DFT results

peroxide O-O dimer (self-trapped holes, defect charge +2) in amorphous In-Zn-O (2:1 In:Zn), on atoms no more than a few Å from an O site at the VB top that originally had Zn–O bonds of 1.88 and 1.90 Å and one In–O bond of 2.05 Å by HSE06 (relaxed in HSE06) (remark: a learned potential made the glass; not checked against measurements, and a related check on crystals missed; one site in one model; includes a lasting rearrangement of the glass; a lower form of another sort isn't counted) -> effective U parameter (correlation energy) -0.96 eV
H interstitial near the Si(001) interface with Si2N2O, host a-Si2N2O, depth from interface 2: 4.5 Å, bonded neighbors: 1 N at q = +1, 2 Si at q = -1 by r²SCAN (remark: one site in one model; its depth differs with its charge; the same calculation in HSE06 missed its lab check) -> effective correlation energy U (negative for negative-U behavior), charge state 0 -3.93 eV
H_i point defect near the interface of a-Al2O3 on a-InGa3Zn2O8, z = 0.6 Å into a-Al2O3 (z = 0 at interface 1), nearest bonded atoms 1 O at q = +1 and 2 O at q = -1 by TASK (remark: one site in one model; the H stays a proton, with its electrons on the stack's own atoms; the same calculation in HSE06 missed its lab check) -> effective correlation energy U (negative for negative-U behavior), charge state 0 -3.07 eV
interstitial H near the interface of SiO2 on the polar faces of 4H-SiC, 4.1 Å into the amorphous SiO2 from interface 2, the C face, (000-1), of 4H-SiC against SiO2, bonded to 1 O at charge +1, bonded to 1 Si at charge -1 by HISS (remark: one site in one model; the same calculation in HSE06 missed its lab check) -> effective correlation energy U (negative for negative-U behavior), charge state 0 -1.49 eV
O_i point defect near the interface of a-Al2O3 on a-InGaZn4O7, host a-Al2O3, depth from interface 2: 5.4 Å, bonded neighbors: 1 O at q = +2, 4 Al at q = -2 by TASK (remark: one site in one model; the defect moves or rebonds away from this site; its depth differs with its charge; the same calculation in HSE06 missed its lab check) -> effective correlation energy U (negative for negative-U behavior), charge state 0 0.98 eV
O vacancy near the SiO2/Si(001) interface (model 2), at a depth of 2.5 Å in amorphous SiO2 from interface 1, 2-fold coordinated by Si by TASK (remark: one site in one model; the same calculation in HSE06 missed its lab check) -> effective correlation energy U (negative for negative-U behavior), charge state +1 -2.00 eV
O vacancy in the vicinity of the a-Al2O3/a-HfO2 interface, at a depth of 4.1 Å in amorphous HfO2 from interface 2, 3-fold coordinated by Hf by r²SCAN (remark: one site in one model; a lower structure may be missing; the same calculation in HSE06 missed its lab check) -> effective correlation energy U (negative for negative-U behavior), charge state +1 0.13 eV
single N-for-O substitution in a low-density model of amorphous InGaZnO4 at 5.53 g/cm³, O site, first coordination shell in the undefected structure: 2 Zn (1.84, 1.87 Å) + 1 In (2.11 Å) by r²SCAN (remark: a learned potential made the glass; not checked against measurements, and a related check on crystals missed; a single hole may be bound too weakly; one site in one model; may include the glass's own relaxation) -> effective U parameter (correlation energy) 0.23 eV
self-trapped holes (a peroxide at charge +2) in amorphous In-Ga-Zn oxide (In:Ga:Zn = 1:2:1), on atoms within a few Å of an O site at the top of the valence band, originally bonded to Ga at 1.92 Å, Zn at 1.92 Å, Zn at 1.95 Å, In at 2.41 Å by HSE06 (remark: a learned potential made the glass; not checked against measurements, and a related check on crystals missed; a single hole may be bound too weakly; one site in one model; includes a lasting rearrangement of the glass) -> effective U parameter (correlation energy) -0.55 eV
peroxide O-O dimer (self-trapped holes, defect charge +2) in amorphous In-Ga-O (3:1 In:Ga), residing within a few Å of an O atom with states at the top of the valence band, original first shell: In at 2.02, 2.05 and 2.10 Å by DD-PBE0 (remark: a learned potential made the glass; not checked against measurements, and a related check on crystals missed; a single hole may be bound too weakly; one site in one model) -> effective U parameter (correlation energy) -0.83 eV
H interstitial near the Si(001) interface with Si3N4, host a-Si3N4, depth from interface 2: 1.3 Å, bonded neighbors: 1 N at q = +1, 1 Si at q = -1 by TASK (remark: one site in one model; a lower state of another sort isn't counted; the defect moves or rebonds away from this site; its depth differs with its charge; the same calculation in HSE06 missed its lab check) -> effective correlation energy U (negative for negative-U behavior), charge state 0 -2.59 eV
interstitial H near the interface of HfO2 on In-terminated InP(001), 0.1 Å into the amorphous HfO2 from interface 2, the lower cation-terminated (001) face of InP against HfO2, bonded to 1 O at charge +1, bonded to 1 O at charge -1 by TASK (remark: one site in one model; includes a wider rearrangement of the stack; the H stays a proton, with its electrons on the stack's own atoms; the same calculation in HSE06 missed its lab check) -> effective correlation energy U (negative for negative-U behavior), charge state 0 -1.01 eV
O-site N in amorphous In-Ga mixed oxide ([In]:[Ga] = 1:1), O site, first coordination shell in the undefected structure: 2 Ga (1.84, 1.86 Å) + 1 In (2.08 Å) by HSE06 (relaxed in HSE06) (remark: a learned potential made the glass; not checked against measurements, and a related check on crystals missed; one site in one model) -> effective U parameter (correlation energy) -0.06 eV
an O vacancy near the interface of amorphous HfO2 on amorphous InGa3Zn2O8, 2.5 Å into the amorphous InGa3Zn2O8 from interface 1, at a site bonded to 2 Ga + 1 In by HSE06 (remark: one site in one model; includes a wider rearrangement of the stack; not converged with the cell's size; a lower structure may be missing; this method missed its lab check) -> effective correlation energy U (negative for negative-U behavior), charge state +1 -0.91 eV
O vacancy in the vicinity of the a-InGaZn4O7/a-HfO2 interface, mixed Ga/Zn coordination (1 Ga, 3 Zn), 2.7 Å inside a-InGaZn4O7 from interface 1 by TASK (remark: one site in one model; includes a wider rearrangement of the stack; not converged with the cell's size; a lower structure may be missing; the same calculation in HSE06 missed its lab check) -> effective correlation energy U (negative for negative-U behavior), charge state +1 -1.69 eV
V_O near the interface of an amorphous Al2O3 layer on bixbyite In2O3(001), 4.7 Å into the bixbyite In2O3 from interface 1, at a site bonded to 4 In by HISS (remark: one site in one model; the same calculation in HSE06 missed its lab check) -> effective correlation energy U (negative for negative-U behavior), charge state +1 0.08 eV
an interstitial O2 molecule in amorphous In-Ga-Zn oxide (In:Ga:Zn = 1:1:4), at a site beside a void where it rests at charge 0 as a triplet O2 molecule, with O bonded to no metal, and O bonded to no metal by HSE06 (relaxed in HSE06) (remark: a learned potential made the glass; not checked against measurements, and a related check on crystals missed; one site in one model) -> effective U parameter (correlation energy) 0.52 eV
near-interface Si dangling bond with three N back-bonds at Si3N4 on both polar faces of GaN, 1.0 Å into amorphous Si3N4 from interface 2 (N face, (000-1), of GaN) by HISS (remark: one site in one model; the same calculation in HSE06 missed its lab check) -> effective correlation energy U (negative for negative-U behavior), charge state 0 0.42 eV
O interstitial in amorphous In-Ga-Zn-O (In:Ga:Zn = 3:2:1), at a site where it rests at charge 0 as a peroxide ion, with O bonded to In at 2.11 Å, In at 2.34 Å, In at 2.56 Å, and O bonded to In at 2.17 Å, In at 2.26 Å, In at 2.31 Å by r²SCAN (remark: a learned potential made the glass; not checked against measurements, and a related check on crystals missed; a single hole may be bound too weakly; one site in one model; includes a lasting rearrangement of the glass) -> effective U parameter (correlation energy) -0.26 eV
O-site N in amorphous In-Zn mixed oxide ([In]:[Zn] = 1:5), site average by HSE06 (relaxed in HSE06) (remark: a learned potential made the glass; not checked against measurements, and a related check on crystals missed) -> effective U parameter (correlation energy) -0.28 eV
interstitial O2 in amorphous InGaZnO_x (In:Ga:Zn = 3:1:1), site adjoining a void, optimized at q = 0 to O2 of spin multiplicity 3, one O with a 2.59 Å bond to In, the other with no M–O bond by HSE06 (remark: a learned potential made the glass; not checked against measurements, and a related check on crystals missed; one site in one model; includes a lasting rearrangement of the glass) -> effective U parameter (correlation energy) 0.37 eV
O-site N in amorphous In-Zn mixed oxide ([In]:[Zn] = 1:3), at an O site with original bond lengths of 1.93, 2.02 and 2.03 Å (Zn–O) and 2.11 Å (In–O) by r²SCAN (remark: a learned potential made the glass; not checked against measurements, and a related check on crystals missed; a single hole may be bound too weakly; one site in one model) -> effective U parameter (correlation energy) 0.30 eV
O-O dimer formed by self-trapped holes (peroxide, defect charge +2) in an amorphous oxide with cation ratio In:Ga:Zn = 4:1:1, on atoms no more than a few Å from an O site at the VB top that originally had Zn–O bonds of 1.91 and 1.91 Å and one In–O bond of 2.12 Å by HSE06 (relaxed in HSE06) (remark: a learned potential made the glass; not checked against measurements, and a related check on crystals missed; one site in one model) -> effective U parameter (correlation energy) -0.54 eV
near-interfacial oxygen vacancy in the Al2O3/GaN(0001) system, 3.8 Å into amorphous Al2O3 from interface 2 (N face, (000-1), of GaN), site bonded to 4 Al by HSE06 (remark: one site in one model; not converged with the cell's size; a lower structure may be missing; this method missed its lab check) -> effective correlation energy U (negative for negative-U behavior), charge state +1 -0.43 eV
SiO2/Si0.5Ge0.5(001) strained to Si, Si dangling bond (backed by two Si and one Ge, a centre of the Pb family) near the interface, depth in Si0.5Ge0.5 = 0.9 Å, relative to interface 1 by TASK (remark: one site in one model; the same calculation in HSE06 failed its lab check on Si and SiC) -> effective correlation energy U (negative for negative-U behavior), charge state 0 0.65 eV
O vacancy in the vicinity of the a-SiO2/a-Al2O3 interface, at a depth of 5.2 Å in amorphous Al2O3 from interface 1, 4-fold coordinated by Al by TASK (remark: one site in one model; a nearby site is lower; a lower state of another sort isn't counted; includes a wider rearrangement of the stack; not converged with the cell's size; a lower structure may be missing; the same calculation in HSE06 missed its lab check) -> effective correlation energy U (negative for negative-U behavior), charge state +1 -0.76 eV
peroxide O-O dimer (self-trapped holes, defect charge +2) in amorphous Ga-Zn-O (2:1 Ga:Zn), on atoms at most a few Å from an O site at the VB maximum, starting bond distances to Ga/Zn/Zn = 1.86/1.88/2.00 Å by HSE06 (remark: a learned potential made the glass; not checked against measurements, and a related check on crystals missed; a single hole may be bound too weakly; one site in one model; includes a lasting rearrangement of the glass; a lower form of another sort isn't counted) -> effective U parameter (correlation energy) -0.18 eV
dangling bond on an In atom bonded to two P and one O, close to the interface of In-terminated InP(001) with Al2O3, 0.4 Å into the InP from interface 1, its upper cation-terminated (001) face against Al2O3 by TASK (remark: one site in one model; includes a wider rearrangement of the stack; the same calculation in HSE06 failed its lab check on Si and SiC) -> effective correlation energy U (negative for negative-U behavior), charge state 0 0.36 eV
N on O's site in amorphous In-Ga-Zn oxide (In:Ga:Zn = 10:1:1), at an O site originally bonded to In at 2.01 Å, In at 2.12 Å, In at 2.14 Å by HSE06 (remark: a learned potential made the glass; not checked against measurements, and a related check on crystals missed; a single hole may be bound too weakly; one site in one model) -> effective U parameter (correlation energy) 0.19 eV
an O vacancy near the interface of monoclinic HfO2(001) on amorphous SiO2, 3.5 Å into the amorphous SiO2 from interface 2, at a site bonded to 2 Si by HSE06 (remark: one site in one model; includes a wider rearrangement of the stack; this method missed its lab check) -> effective correlation energy U (negative for negative-U behavior), charge state +1 -1.82 eV
gallium dangling bond back-bonded to three arsenic atoms near the interface of HfO2 with the (110) surface of GaAs, 0.9 Å inside GaAs from its lower (110) interface with HfO2 (interface 2) by HISS (remark: one site in one model; the same calculation in HSE06 failed its lab check on Si and SiC) -> effective correlation energy U (negative for negative-U behavior), charge state 0 0.09 eV
Si₂Ge≡Si• defect at a HfO2/SiO2 dielectric on Si0.5Ge0.5(001) pseudomorphic to Si, 0.6 Å inside Si0.5Ge0.5 from its lower (001) interface with SiO2 (interface 4) by HISS (remark: one site in one model; the same calculation in HSE06 failed its lab check on Si and SiC) -> effective correlation energy U (negative for negative-U behavior), charge state 0 0.95 eV